Ge-I, oxygen–oxygen complex (O_i–O_i), in its lowest form at each charge; DD-r²SCAN; Ω_rel at q = 0 22.0 Å3; biaxial strain coefficient of the defect formation energy ((001) plane, tensile positive), lowest value over all orientations, charge state 0 -134 meV/%; (dE_f/dε_∥)_max over orientations, (001) biaxial strain, tension positive, q = 0 -131 meV/%; dE_f/dε for uniaxial stress ∥ [110] (ε > 0 in tension, q = 0, min. over orientations) -115 meV/%; strain derivative of the defect formation energy for uniaxial stress along [110] (tensile strain positive), charge state 0, maximum over defect orientations -16 meV/%